First-principles data

PBEsol gives CoPtCu4Al [Pm] a mass per unit volume of 10.35 g cm⁻³, a mean nearest-neighbor separation of 2.518 Å, a length of lattice vector a of 4.533 Å, a b lattice parameter of 2.641 Å, a lattice constant c of 14.44 Å and a β (conventional cell) of 96.36 °.